Simulation summary

Nb2ZrC2 in R-3m, rhombohedral; r2SCAN meta-GGA; formation energy -0.75 eV per atom